Computed values

Task: estimate the DD-PBE0 on HSE06 geometries result for interstitial Si (Si_i) in Si (charge -1, spin 1/2, about C2v symmetry, nucleus: Si with 4 Si at 2.34 to 2.35 Å, 3.98 Å from the atom with the most spin, mean of 4 alike) (remark: probably depends on the cell's size; sensitive to the k-mesh).
Answer: net spin within the atom's Voronoi cell 0.009 electrons